## diamond cubic Si (Fd-3m), Sb on Si's site next to interstitial C, charge 0, Cs symmetry, local vibrational mode: the highest of 3
r²SCAN results
KE(defect C)/KE(mode): 0.82
squared amplitude of the normalised mass-weighted eigenvector on a Si atom 1.77 Å from the defect C, larger of 2 such values: 0.08
mode KE fraction on one Si (1.80 Å from defect C): 0.08
mode KE fraction on one Si at 1.77 Å from defect C (lower of 2 values): 0.02
displacement angle θ relative to ⟨110⟩ (defect C): 12 deg

## amorphous 2:2:1 indium-gallium-zinc oxide, O atom (bonded to 1 In, 1 Ga and 1 Zn at 1.85 to 2.08 Å), pristine structure from quench run 4
r²SCAN results
remark: such values missed their lab check; a learned potential made the glass
¹⁷O NMR quadrupolar coupling parameter C_Q: 4.94 MHz
ηQ: 0.44

## CrB-type vanadium monoboride (No. 63)
GGA-PBEsol results
remark: not checked against measurements
ballistic-limit conductance per cross-sectional area, current crossing the (001) plane: 0.636 ×10¹⁵ S/m²
ballistic-limit conductance per cross-sectional area, current crossing the (100) plane: 0.500 ×10¹⁵ S/m²
ballistic-limit conductance per cross-sectional area, current crossing the (010) plane: 0.633 ×10¹⁵ S/m²
ballistic-limit conductance per cross-sectional area, current crossing the (110) plane: 0.519 ×10¹⁵ S/m²
ballistic-limit conductance per cross-sectional area, current crossing the (101) plane: 0.560 ×10¹⁵ S/m²
ballistic-limit conductance per cross-sectional area, current crossing the (011) plane: 0.637 ×10¹⁵ S/m²

## gas-phase ion-pair formation e⁻ + SnH(NMe2) → SnH⁺ + NMe2⁻ + e⁻
r²SCAN-D4//ωB97X-D3(BJ) results
remark: not checked against measurements
thermodynamic threshold energy at 0 K: 9.62 eV

## Lu-doped wurtzite Al0.83Sc0.17N with Lu on 2.08% of cation sites, stress-free, Al39Sc8LuN48 SQS supercell, one configuration
r²SCAN+rVV10 results
density: 3.535 g/cc
effective polar phonon frequency perpendicular to c: 637 cm-1
c-axis effective polar phonon wavenumber: 550 cm-1

## silicon(IV) oxide (No. 152), low-quartz structure, uniaxial strain ⊥ (10-10), laterally clamped
RPBE results
true tensile stress σ at ε = 1.2%: 1.10 GPa
true tensile stress σ at ε = 2.1%: 2.15 GPa
true tensile stress σ at ε = 2.6%: 2.73 GPa
true tensile stress σ at ε = 3%: 3.41 GPa
true tensile stress σ at ε = 3.4%: 4.18 GPa
true tensile stress σ at ε = 3.8%: 4.91 GPa

## α-AlF3(01-12) at its fivefold site, reaction Al(CH3)* + F* + Al(CH3)3(g) → Al(CH3)2* + AlF(CH3)2(g) at a top Al atom (originally bonded to 5 F), 1.92 nm² cell
ωB97M-V//r²SCAN+rVV10 results
remark: not checked against measurements; a state may be metastable
ΔE of ligand uptake: 1.03 eV

## Al2CuMg (Cmcm), r2SCAN structure, axes a < c < b
r²SCAN results
ρλ along the a axis at constant λ: 11.3 ×10⁻¹⁶ Ω m²
resistivity–mean free path product for transport along b, constant-λ approximation: 16.1 ×10⁻¹⁶ Ω m²
c-axis ρ₀λ figure of merit in the constant-mean-free-path approximation: 10.3 ×10⁻¹⁶ Ω m²
ρ·λ (constant-MFP model, with ρ taken as 3/Tr σ): 12.1 ×10⁻¹⁶ Ω m²

## M-phase (P21/c) HfO2 (011) film with 8 layers of metal ions and vacuum on both sides, NH substituted for O on both faces, 3 per face per 37 Å² cell
one-shot HSE06 on r²SCAN+rVV10 orbitals and geometries results
remark: this method missed its lab check; sensitive to the arrangement of H; the k-mesh can miss a band edge
mean bulk-based ionization potential (IP) of the top and bottom surfaces: 6.34 eV

## c-boron nitride, As substituting for B, N_defect = 1E+20 cm-3, zero defect charge
r²SCAN + T-matrix and Boltzmann transport results
remark: this method missed its lab check
relative decrease in lattice thermal conductivity κL at 300 K: 69 %
excess thermal resistivity at 300 K: 2.7 m K/kW

## gaseous MgMe(NH2), name: amido(methyl)magnesium
binary-encounter-Bethe (BEB) theory on Hartree-Fock orbitals with an ωB97M-V threshold results
remark: not checked against measurements
total cross section for ionization by electron impact at 70 eV: 8.93 Å²
total cross section for ionization by electron impact at 100 eV: 8.47 Å²
total cross section for ionization by electron impact at 200 eV: 6.49 Å²
total cross section for ionization by electron impact at 500 eV: 3.70 Å²
total cross section for ionization by electron impact at 1000 eV: 2.22 Å²

## S-segregated Mo(001)/TiN(001) coincidence interface, solute coverage 1 atom per 0.79 nm², 8:9 coincidence cell, 45° rotation, TiN strained -0.7% and -0.7%
RPBE results
remark: the same calculation in r2SCAN missed its lab check; an idealized interface, with no sites tried inside the TiN
Rice-Wang change in work of separation per solute atom, solute on the TiN fracture surface (negative if embrittling): 0.03 eV

## La-doped wurtzite Al0.75Sc0.25N with La on 8.33% of cation sites, (0001) epitaxial film, 0% biaxial strain, alloy modeled by one Al32Sc12La4N48 SQS
r²SCAN+rVV10 results
volume per cation: 23.90 Å³
c/a: 1.547
average internal structural parameter u: 0.3932
average in-plane stress (positive = tensile, negative = compressive): 0.0 GPa

## gas-phase reaction Al(allyl)Me2 → AlMe2 + allyl
ωB97M-V//PBE0-D3(BJ) results
remark: not checked against measurements
bond dissociation enthalpy at 298 K: 298.2 kJ mol⁻¹
reaction Gibbs energy, ΔrG, at T = 298 K and p = 1 bar: 247 kJ mol⁻¹
reaction Gibbs energy, ΔrG, at T = 500 K and p = 1 bar: 212 kJ mol⁻¹
reaction Gibbs energy, ΔrG, at T = 700 K and p = 1 bar: 178 kJ mol⁻¹

## gaseous IrMeF, name: fluoro(methyl)iridium
r²SCAN-D4//ωB97X-D3(BJ) results
remark: not checked against measurements; a ground state's spin is unsure
IE_v: 9.01 eV
adiabatic IP (cation undergoes rearrangement): 8.33 eV
E(neutral) − E(anion) with both at the neutral equilibrium geometry: 1.55 eV
vertical detachment energy of the rearranged anion: 2.41 eV

## amorphous 1:3:2 indium-gallium-zinc oxide, O atom (bonded to 2 Ga and 1 Zn; 3.59 Å from the defect) at interstitial H (charge -1; as a hydroxyl; nearest metals Zn at 2.4 Å, Zn at 2.5 Å, Ga at 2.5 Å, Zn at 2.8 Å and In at 3.1 Å)
LAK on r²SCAN geometries results
remark: such values missed their lab check; a learned potential made the glass; metals trap two of the electrons, and in HSE06 such forms are almost never as stable as charge +1; includes a lasting rearrangement of the glass
¹⁷O NMR quadrupolar coupling parameter C_Q: 4.40 MHz

## AlH3 on Al/Sc-terminated Al3Sc(111)
RPBE//rev-vdW-DF2 results
remark: the same calculation in rev-vdW-DF2 missed its lab check on binding energies; some starts fell apart, so it may be short-lived
free energy of adsorption with harmonic vibrational contributions at 200 °C and 10 Pa: -0.26 eV
free energy of adsorption with harmonic vibrational contributions at 300 °C and 10 Pa: -0.02 eV
free energy of adsorption with harmonic vibrational contributions at 400 °C and 10 Pa: 0.21 eV

## monoclinic (P21/c) ZrO2 with Mg on 3.12% of the cation sites and compensating vacancies on 1.56% of the O sites, stress-free, one quasi-random Zr31MgO63 cell
r²SCAN+rVV10 results
remark: not checked against measurements
minimum pseudocubic lattice parameter: 5.140 Å
middle pseudocubic lattice parameter: 5.209 Å
max(apc, bpc, cpc): 5.305 Å

## low-density amorphous structure of InGaZnO4 at 5.53 grams per cubic centimetre, O atom (neighbours Ga at 1.87 Å (which has 4 O), Zn at 1.88 Å (4 O), Ga at 2.07 Å (5 O), Zn at 2.20 Å (4 O)), melt-quench model no. 2, without defects, 1 eV smearing, energy calibration from the experimental ZnO peak position
r²SCAN with half a core hole results
remark: such values missed their lab check; a learned potential made the glass
E_onset (O K-edge, σ = 0.25 Mb): 532.45 eV
O K-edge XAS centroid (528–548 eV): 539.07 eV
photon energy of the 1st of 2 absorption maxima at the oxygen K edge: 536.1 eV
energy of the 2nd of 2 peaks in the O K-edge XANES: 540.8 eV

## OSiO adsorbed on Mo(321)
r²SCAN+rVV10//rev-vdW-DF2 results
remark: the same calculation in rev-vdW-DF2 missed its lab check
formation energy E_f with respect to gaseous H2O, SiH4 and H2: -4.42 eV

## copper (No. 225), unsupported (111) film with a thickness of 1.24 nm, made, slab of 6 atomic layers, ordered O adlayer (9 atoms/nm²) on the top surface, 300 K, transport along [10-1], projected onto atomic spheres
r²SCAN results
remark: magnetic here, unlike the bulk, perhaps spuriously; functionals differ widely on its moments
fraction of the ballistic conductance carried by layer 6 from the top: 16.1 %

## dissociation step *CHC(C)C → *CCC + *CH on the (111) facet of Ni
r²SCAN+rVV10//rev-vdW-DF2 results
remark: not checked against measurements
ΔE of reaction with adsorbates at infinite separation: -0.54 eV

## β-Ga2O3 (C2/m), interstitial Li, charge +1, no free-carrier scattering, averaged over directions
HSE06 (partly with r²SCAN force constants) + T-matrix and Boltzmann transport results
remark: the same calculation in r2SCAN missed its lab check on dopants that give free carriers; the defect's scattering is probably a little low
defect concentration for a 10% reduction in lattice thermal conductivity at 300 K: 8.9e+19 per cm³

## gas-phase ion-pair formation e⁻ + RhCp(C2H4) → Rh(C2H4)⁺ + Cp⁻ + e⁻
PBE0-D3(BJ)//ωB97X-D3(BJ) results
remark: not checked against measurements
thermodynamic threshold energy at 0 K: 8.50 eV

## aqueous [Fe(C2H6O7P2)(H2O)4], octahedral, quintet, ligand bound by 2 phosphoryl O, protonated at alcohol O and phosphoryl O ×2; ligand, in any protonation state: 1-hydroxyethane-1,1-diphosphonate
ωB97M-V/SMD//B3LYP-D4 with no outer waters results
ε_HOMO: -8.407 eV
LUMO energy (may be a diffuse state): 0.544 eV
solvation energy from a continuum solvent model: -220.2 kJ mol⁻¹
total dipole moment: 16.71 D

## Be-doped wurtzite ZnO with Be on 8.33% of cation sites, (0001) layer biaxially strained by +1%, one quasi-random Zn44Be4O48 structure, one polar domain
GGA-PBEsol results
remark: not checked against measurements
e33: 1.34 C/m2
e31: -0.54 C/m2
e15: -0.44 C/m2
effective thin-film piezoelectric coefficient e31,f: -1.22 C/m2

## reaction IrF(CO)2(g) + e⁻ → IrF(CO)⁺(g) + CO(g) + 2e⁻
B2GP-PLYP-D3(BJ)//ωB97X-D3(BJ) results
remark: not checked against measurements; includes a large, rough spin-orbit shift
thermodynamic threshold energy at 0 K: 12.61 eV

## CHOH(a) → CH(a) + OH(a), θ-CuAl2(001), Al termination
optB88-vdW//rev-vdW-DF2 results
remark: not checked against measurements
ΔE of reaction with adsorbates at infinite separation: -1.73 eV

## B3 aluminum monophosphide, Cu substituting for Al, q = -2, defect density 1×10²⁰ cm⁻³, without phonon-carrier scattering
r²SCAN + T-matrix and Boltzmann transport results
remark: this method missed its lab check on dopants that give free carriers; the defect's scattering is probably a little low
lattice thermal conductivity κL at 300 K including only the force-constant perturbation of the defect: 76.3 W/m-K

## a Si dangling bond (backed by three O) near the interface of SiO2 on Si0.75Ge0.25(110) strained to Si, 4.3 Å into the amorphous SiO2 from interface 2, total charge 0, reaction: Si• + H2 → Si-H + H
HSE results
remark: one path at one site in one model; the reactants have a lower arrangement; this method missed its lab check
Ea (forward): 0.22 eV

## gas-phase reaction In(dmamp) → In + dmamp, dmamp: 1-dimethylamino-2-methyl-2-propoxo
PBE0-D3(BJ) results
remark: not checked against measurements; spin-orbit coupling is treated only roughly
bond dissociation enthalpy at 298 K: 344.4 kJ mol⁻¹
reaction entropy change at 298 K, 1 bar: 140 J/(mol K)

## Si-Si bond scission (Si cluster model: Si(OH)3-SiH3, etchant: HF + CH3COOH, solvent: water), with 3 extra water molecules treated explicitly, 1 mol L⁻¹ preassembled etchant, via an associative pathway
LC-ωPBE-D3(BJ)/SMD//B3LYP-D4 results
remark: this method missed its lab check; the change with temperature is unreliable
log10 of the Eyring rate constant per bond (s⁻¹) at 80 °C and 1 M preassociated etchant: -1.6